Computed values

Sr2Mo2O7 (#160) | r²SCAN | volume: 13.4 Å³ per atom
W7Ge3 (P4/mmm), no spin | r²SCAN | density: 16.19 g/cm³ | cohesive energy: 6.66 eV/atom | states at Fermi level: 0.309 per eV per atom